Calculated properties

[HSE06 hybrid DFT] manganochromite (Cr2MnO4): E_f = -2.31 eV/atom
[r2SCANh] Ga7ScBi24O48 (Cm): E_f = -1.45 eV/atom